DFT results

Within DFT-r2SCAN, dihafnium silicide in Pnma is found to have a Hf 5d PDOS at EF (states/eV/Hf atom) of 0.95 and a Si 3p PDOS at EF (states/eV/Si atom) of 0.20.